## ordered In<sub>0.25</sub>Ga<sub>0.75</sub>Sb<sub>0.5</sub>As<sub>0.5</sub> in R3m, at 8 GPa
DFT-PBEsol results
isotropic shear modulus μ (Hill approximation): 30.37 GPa
Hill-averaged Young's modulus: 81.95 GPa
elastic tensor component C<sub>11</sub>: 136.8 GPa
elastic tensor component C<sub>12</sub>: 71.29 GPa
elastic tensor component C<sub>13</sub>: 61.63 GPa
elastic tensor component C<sub>33</sub>: 153.2 GPa

## Cu<sub>6</sub>MoO<sub>8</sub> in Pm-3
SevenNet-0 (machine-learned potential) results
isotropic shear modulus μ (Hill approximation): 16.99 GPa
Hill-averaged Young's modulus: 48.72 GPa
elastic tensor component C<sub>11</sub>: 196.6 GPa
elastic tensor component C<sub>12</sub>: 86.18 GPa
elastic tensor component C<sub>44</sub>: 5.49 GPa
Poisson's ratio (Hill): 0.434

## Ag<sub>2</sub>GeSe<sub>2</sub>Te<sub>2</sub>Zn in C2
PET-OMat-S (machine-learned potential) results
isotropic shear modulus μ (Hill approximation): 14.88 GPa
Hill-averaged Young's modulus: 40.01 GPa
Poisson's ratio (Hill): 0.344
polycrystalline longitudinal sound velocity: 3.353 km s⁻¹
isotropic aggregate V<sub>S</sub>: 1.633 km s⁻¹
Debye temperature from elastic wave velocities: 178.8 K

## CuHfInPd in F-43m
PET-OMat-S (machine-learned potential) results
isotropic shear modulus μ (Hill approximation): 37.70 GPa
Hill-averaged Young's modulus: 103.2 GPa
elastic tensor component C<sub>11</sub>: 151.3 GPa
elastic tensor component C<sub>12</sub>: 120.8 GPa
elastic tensor component C<sub>44</sub>: 67.95 GPa
Poisson's ratio (Hill): 0.369

## Ag<sub>2</sub>Ga<sub>2</sub>S<sub>5</sub>Zn in Cm
PET-MAD-S 1.6 (machine-learned potential) results
isotropic shear modulus μ (Hill approximation): 22.05 GPa
Hill-averaged Young's modulus: 59.38 GPa
Poisson's ratio (Hill): 0.347
polycrystalline longitudinal sound velocity: 4.535 km s⁻¹
isotropic aggregate V<sub>S</sub>: 2.197 km s⁻¹
Debye temperature from elastic wave velocities: 265.9 K

## Ti2V4MoWGe4 in Cm
MACE-MPA-0 (machine-learned potential) results
isotropic shear modulus μ (Hill approximation): 54.70 GPa
Hill-averaged Young's modulus: 146.4 GPa
Poisson's ratio (Hill): 0.338
polycrystalline longitudinal sound velocity: 5.236 km s⁻¹
isotropic aggregate V<sub>S</sub>: 2.588 km s⁻¹
Debye temperature from elastic wave velocities: 352.8 K

## Ba4AgAu2Bi in R-3m
PET-OMat-S (machine-learned potential) results
isotropic shear modulus μ (Hill approximation): 9.61 GPa
Hill-averaged Young's modulus: 25.38 GPa
elastic tensor component C<sub>11</sub>: 42.23 GPa
elastic tensor component C<sub>12</sub>: 23.58 GPa
elastic tensor component C<sub>13</sub>: 17.92 GPa
elastic tensor component C<sub>33</sub>: 23.59 GPa

## Ir<sub>2</sub>MgSc<sub>4</sub> in R-3m
PET-OMAD-S (machine-learned potential) results
isotropic shear modulus μ (Hill approximation): 27.45 GPa
Hill-averaged Young's modulus: 75.81 GPa
elastic tensor component C<sub>11</sub>: 138.1 GPa
elastic tensor component C<sub>12</sub>: 95.61 GPa
elastic tensor component C<sub>13</sub>: 87.20 GPa
elastic tensor component C<sub>33</sub>: 140.9 GPa